According to mTASK, gallium(II) bromide (GaBr2) in Cm has an average electron effective mass of 1.13 m_e. At the HSE06+D3(BJ) level, C6H9N3S2 in P2_1 shows an average electron effective mass of 2.51 m_e. According to rVV10, Cl in Pbca (remark: doubtful: it relaxed to a cell whose proportions differ from the given one's by over 8%) has an average electron effective mass of 1.37 m_e. At the mBJ level, IrSbP in P2_1/c (+1.6% biaxial strain in (001), no Poisson relaxation) shows an average electron effective mass of 0.45 m_e. According to N12, YGeTaO6 in P312 (-3% biaxial strain in the (0001) plane) (remark: doubtful) has an average electron effective mass of 0.84 m_e. At the HSE06 level, Mg3WN4 in C2/m (+1% biaxial strain parallel to (001)) shows an average electron effective mass of 1.23 m_e. According to PBEsol, zirconium titanate (ZrTiO4) in I4_1md (pressure: 12 GPa) has an average electron effective mass of 1.04 m_e. According to r2SCAN, tetragonal AGS has an average electron effective mass of 0.18 m_e. According to MGGAC, ScSb2O4Cl in P4/mmm has an average electron effective mass of 0.29 m_e. At the mTASK level, CsNaMg2P2 in P4mm shows an average electron effective mass of 0.47 m_e. According to vdW-DF2, C10H4Cl2N4S4 in P2_1/c (remark: doubtful) has an average electron effective mass of 0.92 m_e. At the PBEsol level, rhombohedral Lu6MoO12 (remark: doubtful) shows an average electron effective mass of 2.48 m_e. At the HSE06+D3 level, C10H9BrClNO2 in P2_1 (pressure: 8 GPa) shows an average electron effective mass of 1.86 m_e. According to r²SCAN+D3(BJ), silyl fluoride (SiH3F) in P2_1/c ([001]–[010] shear strain: +0.75%) has an average electron effective mass of 0.90 m_e. According to r²SCAN+rVV10, ZnCoS2 in P-4m2 (remark: doubtful) has an average electron effective mass of 1.65 m_e. At the r2SCAN level, Sr2LuNbO6 in C2/m (in the Sr2LaNbO6 lattice) shows an average electron effective mass of 0.86 m_e.